First-principles data

K$_2$TlCl$_3$ [Immm] / HSE06 / calculated max. energy gap near E$_F$ 4.924 eV / calculated E$_{gap}$ (HOMO-LUMO) 4.924 eV
Mg$_2$AgAlS$_4$ [I$\bar{4}$2m] / r2SCAN / effective mass of electrons 0.26 m_e
In$_8$P$_3$As$_2$Sb$_3$ [Cm] / r2SCANh / calculated E$_{gap}$ (HOMO-LUMO) 0.063 eV
HgTlCl [P4/nmm], (100)-oriented surface, 6.5 Å film / r2SCAN / EA 3.33 eV
WRh$_8$ [I4/mmm], (100)-oriented surface, 8.1 Å film / LDA / average DOS within approximately ±0.2 eV of the Fermi level 1.185 states/eV per atom
YScAlInN$_4$ [P2/m], neutral scandium-on-aluminum antisite defect (ScAl), 32-atom cell / r2SCAN / average outward displacement of the defect's nearest neighbors 0.073 Å / largest atomic shift in the host crystal 0.098 Å
BaUSi$_2$O$_8$ [Cmcm], neutral silicon interstitial (Si$_\text{i}$), 24-atom cell / DD-r2SCANH (remark: doubtful: differences from other cells or methods may come from unequal k-meshes, smearings or other settings) / maximum atom-resolved spin moment 0.757 Bohr magnetons
Cs2GeCl4Br2 [I4/mmm] / SCAN (remark: doubtful) / hole effective mass m$_h$* harmonically averaged over directions 1.496 m_e
Mg$_2$YSc$_3$Pd$_6$ [I4mm] / MACE-MPA-0 (machine-learned potential) / cell volume per atom 18.2 Å^3/atom
Ta$_3$NbW$_8$ [P3m1], neutral missing tantalum atom (VTa) (next to 1 Nb and 7 W), 36-atom cell, from the pure elements / GAM (remark: doubtful: it includes the strain energy of another functional's geometry) / formation energy 5.88 eV
Ba2MgUO6 [Fm-3m], Pb substituting for Mg, 1 in 4 / PBEsol / a 8.481 Å / average bond length at the dopant site (6 nearest neighbors) 2.363 Å / change in average atomic volume 5.165 %
zircon-type hafnium orthosilicate, tin incorporated on the silicon sublattice (SnSi), 1 in 8 / r2SCAN / a 6.606 Å / c-axis lattice parameter 6.079 Å / average bond length at the dopant site (4 nearest neighbors) 1.898 Å / change in average atomic volume 2.538 %
SrCuSi$_3$ [I4mm] / r2SCAN+D3(BJ)-ATM / average DOS within approximately ±0.4 eV of the Fermi level 0.205 states/eV per atom
MgZnS2 [Pnma], (001) surface, 13.7 Å film / PBEsol+D3(BJ) / calculated bandgap 2.14 eV
γ2-Mn$_5$Al$_8$ [R3m], silver incorporated on the manganese sublattice (AgMn) (next to 6 Al and 6 Mn), 1 in 10 / r2SCAN+rVV10 (remark: doubtful) / net μ$_{spin}$ per cell 26.62 Bohr magnetons
GaAl3N3P [Cm], Mg substituting for Al (site 4 of 6), 1 in 18 / MS-B86bl / average DOS within approximately ±0.4 eV of the Fermi level 0.049 states/eV per atom
Ba$_2$CN$_2$Br$_2$ [C2/m] / r2SCAN / enthalpy of formation -1.73 eV per atom
TiV$_3$C$_2$P$_2$ [P3m1] / PET-MAD-S 1.6 (machine-learned potential) / bulk modulus K 211 GPa
RhCu$_3$ [I4/mmm], (100)-oriented surface, 7.3 Å film / HSE06 (remark: doubtful) / electron work function 4.54 eV
Ba$_8$Au$_5$Ag [I$\bar{4}$], neutral silver-on-gold antisite defect (AgAu) (site 1 of 2), 28-atom cell / HSE06 / average DOS within approximately ±0.4 eV of the Fermi level 0.651 states/eV per atom
MgLa$_2$P$_2$ [P4/mbm] / r2SCAN / a 7.779 Å / c-axis lattice parameter 4.038 Å / crystallographic density D$_x$ 4.948 g/cc / avg. NN distance r$_{NN}$ 2.899 Å / min. internuclear distance 2.894 Å
SrBiAsS$_6$ [P312] / TM / enthalpy of formation -0.39 eV per atom
LuAuAl [P31m], indium incorporated on the aluminum sublattice (InAl), 1 in 9 / HSE06 (remark: doubtful: it includes the strain energy of another functional's geometry) / substitutional energy 0.25 eV
V$_2$Sn$_2$SSe$_7$ [Cm] / rVV10 / average DOS within approximately ±0.4 eV of the Fermi level 0.620 states/eV per atom / spin polarization near E$_F$ 35.81 % / maximum atom-resolved spin moment 0.878 Bohr magnetons
TiTaAl$_4$ [I$\bar{4}$m2] / TM / average DOS within approximately ±0.4 eV of the Fermi level 0.492 states/eV per atom
Co4PtNi4 [I4/mmm] / PET-OMat-S (machine-learned potential) / cell volume per atom 11.4 Å^3/atom
Cr$_6$AlP [Pm$\bar{3}$], copper incorporated on the chromium sublattice (CuCr), 1 in 24 / GAM / substitutional energy 1.90 eV
modified spinel zinc orthosilicate, silver incorporated on the zinc sublattice (AgZn) (site 2 of 3), 1 in 8 / PBEsol / net μ$_{spin}$ per cell 1 Bohr magnetons / maximum atom-resolved spin moment 0.435 Bohr magnetons
CsAcS$_2$ [R$\bar{3}$m], phosphorus incorporated on the sulfur sublattice (PS), 1 in 14 / r2SCAN / substitutional energy 3.45 eV
Mn$_2$CoO$_6$, iron incorporated on the manganese sublattice (FeMn) in a sheet, 1 in 8 / PBEsol / substitutional energy 1.44 eV
CdHgZn2Se4 [Pm] / PET-MAD-S 1.6 (machine-learned potential) / cell volume per atom 25.8 Å^3/atom
Fe2Ni3Cu [P4/mmm], (110) surface, 10.5 Å film / EAM (force field) / γ$_{surf}$ 1.70 J/m²